Calculated properties

r2SCAN predicts that triclinic zirconium tungsten oxide ZrW3O8 in P1 has an average nearest-neighbor distance around W (CN = 7) of 2.078 Å.